Calculated properties

amorphous In-Zn oxide (In:Zn = 1:3), Zn atom (bonded to 5 O; 3.41 Å from the defect) at an O vacancy holding one H (charge -1; as H on metal; the missing O was bonded to 2 In and 2 Zn; nearest metals Zn at 1.9 Å, In at 1.9 Å, Zn at 2.1 Å, In at 2.4 Å and Zn at 2.7 Å); LAK on r2SCAN geometries (remark: such values missed their lab check; a learned potential made the glass; it may ionize in a larger cell; metals trap two of the electrons, and in HSE06 such forms are almost never as stable as charge +1); ⁶⁷Zn quadrupolar coupling constant C_Q: 26.0 MHz
aniline adsorbed on clean Ni(100), intact molecule, surface coverage 1.04 nm^-2; rev-vdW-DF2; shortest bond length between an C atom of the adsorbate and an Ni atom of the surface: 1.98 angstrom
interstitial C at the coincidence interface of B20 CoSi(001) with TiN(001), one solute atom per 0.77 nm², matched at 4:9 surface cells, rotated by 0°, TiN strained by -2.4% and -2.4%; GGA-PBEsol (remark: the same calculation in r2SCAN missed its lab check; an idealized interface, with no sites tried inside the TiN; the interface was relaxed in a higher electronic state); change in Griffith work of interfacial separation per solute atom (Rice-Wang, negative if embrittling), solute on the TiN fracture surface: 1.26 eV
β-Si3N4(0001) with 6.0 OH and 6.0 NH per nm², C atom (in C16H40N4Ta, which has no bond to the surface; bonded to 2 H, N and C; one of 6 alike) of reacted Ta(NtBu)(NEt2)3 (turned into C16H40N4Ta (with H from the slab, with no bond to the surface)), coverage 0.67 per nm²; r2SCAN ΔSCF on r2SCAN+rVV10 geometries (remark: not checked against measurements; the surface is metastable, as it has a lower form; other products may be lower); core-level C 1s binding-energy shift (relative to C bonded to 2 H, N and C in gaseous Ta(NtBu)(NEt2)3, a mean over 6 such atoms): 0.81 eV; initial-state part of the C 1s shift (relative to C bonded to 2 H, N and C in gaseous Ta(NtBu)(NEt2)3, a mean over 6 such atoms): 1.41 eV; final-state (screening) part of the C 1s shift (relative to C bonded to 2 H, N and C in gaseous Ta(NtBu)(NEt2)3, a mean over 6 such atoms): -0.60 eV
Ga vacancy (V_Ga) near the heterojunction of pseudomorphic Al0.5Ga0.5N with GaN(0001), 1.0 Å from interface 2 into the Al0.5Ga0.5N facing the N-polar (000-1) face of GaN, bonded to 4 N; TASK (remark: one site in one model; the same calculation in HSE06 missed its lab check); 0/-1 CTL relative to the GaN VBM: 0.72 eV; -1/-2 CTL relative to the GaN VBM: 1.22 eV; -2/-3 CTL relative to the GaN VBM: 1.55 eV
iron at the coincidence interface joining Cu(111) to bcc Ta(110), 0.78 nm² of interface per solute atom, supercell with 14:10 surface cells, rotation angle 10.2°, in-plane strains in Ta of 3.1% and -2.7%; RPBE (remark: the same calculation in r2SCAN missed its lab check; an idealized interface, with no sites tried inside the Ta; the conductor would break within itself first); Rice-Wang embrittlement energy per solute atom, signed negative for embrittlers and positive for cohesion enhancers, solute ending up on the Ta fracture surface: 0.04 eV
extra Y atom in amorphous sp²-bonded BN, q = +1, cell-to-cell mean; r2SCAN meta-GGA (remark: the glass is a bond-switching model); Bader charge of Y in the initial-state minimum before the hop: 2.08 e; total magnetisation at the starting point of the migration path: 0.0 μ_B; dNN(Y) in the initial state of migration: 2.32 angstrom; lattice strain energy of the amorphous network before the migration jump: 1.28 eV
MoF5* + H* → MoF4* + HF* step on Si-terminated Mo3Si(110) bearing a H precoverage of 14.8 atoms per nm², 1.35 nm² of surface per periodic cell; optB88-vdW//rev-vdW-DF2 (remark: the same calculation in rev-vdW-DF2 missed its lab check on clean surfaces' barriers; the layer rearranges into a higher form than its reference, and a lower one may exist; only an estimate, as no saddle converged); change in apparent activation energy relative to the clean surface, both measured from the gas phase: 1.10 eV
gaseous ScH(OiPr)2, name: hydridodiisopropoxoscandium; binary-encounter-Bethe (BEB) theory on Hartree-Fock orbitals with an ωB97M-V threshold (remark: not checked against measurements); total cross section for ionization by electron impact at 70 eV: 22.2 Å²; total cross section for ionization by electron impact at 100 eV: 21.9 Å²; total cross section for ionization by electron impact at 200 eV: 17.8 Å²; total cross section for ionization by electron impact at 500 eV: 10.6 Å²; total cross section for ionization by electron impact at 1000 eV: 6.46 Å²
Ru(10-10) with 1.1 Cl/nm² on the terrace, etch step *RuCl2 + *Cl → RuCl3(g) (the Ru is an adatom, and takes Cl from the terrace), simulation cell with a 0.92 nm² cross-section parallel to the surface; rev-vdW-DF2//r2SCAN+rVV10 (remark: not checked against measurements; its electronic state is in doubt; r2SCAN+rVV10's magnetism here may be an artefact); ΔEr for forming the adsorbed products, before they desorb: 0.42 eV
non-crystalline In–Ga–Zn oxide with [In]:[Ga]:[Zn] = 5:1:6, O atom (bonded to 3 In and 1 Zn; 3.33 Å from the defect) at interstitial H (charge -1; as H on metal; nearest metals In at 1.8 Å, In at 1.9 Å, In at 2.8 Å, Ga at 3.1 Å and In at 3.5 Å); HSE06 on r2SCAN geometries (remark: such values missed their lab check; a learned potential made the glass; usually not the lowest form at this charge; includes a lasting rearrangement of the glass; the sign means little, as η is near 1); ¹⁷O quadrupole coupling C_Q (eQV_zz/h): 3.39 MHz
bare MgO(100) surface, ligand transfer O* + SiF4 → O-SiF3* + F*, which hands F to a top Mg atom (originally bonded to 5 O), simulation cell with a 1.41 nm² cross-section parallel to the surface; HSE06-D3(BJ)//r2SCAN+rVV10 (remark: not checked against measurements); adsorption energy of the reactant in the initial state, negative when bound: -2.00 eV
interstitial H in amorphous Sn-Zn oxide (Sn:Zn = 2:1); HSE06 hybrid DFT (remark: a learned potential made the glass; not checked against measurements; the RPA puts such levels lower in energy); site-to-site spread (1σ) in the (+1/-1) defect level with only the hydride included in charge state -1: 0.22 eV
gas-phase ligand exchange Pt(MeCp)(CH3)3 + SiH3N(CH3)2 → Pt(N(CH3)2)(MeCp)(CH3)2 + SiH3CH3; ωB97X-D3(BJ); ΔS of reaction at 1 bar and 298 K: -40.5 J/(mol K)
hexagonal La2O3 (P-3m1), Ge on La's site, charge 0, spin 1/2, about C3v symmetry, nucleus: Ge with 4 O at 1.89 to 1.93 Å, part of the defect and with the most spin; PBEsol on HSE06 geometries (remark: this charge is never the stable one; the isotropic part lacks core polarization); ⁷³Ge Fermi contact hyperfine interaction: -660 MHz; b(⁷³Ge) (hyperfine tensor with A∥ = a + 2b): -9.65 MHz
P21/c HfO2 with N substituting on 3.12% of anion sites, charge-balanced by O vacancies at 1.56% site concentration, pseudomorphic to the polar phase's (001) plane biaxially strained by 0%, adopting its own minimum-energy orientation, Hf32O61N2 cell; r2SCAN+rVV10 (remark: not checked against measurements); theoretical electronic band gap (counting any defect levels): 3.97 eV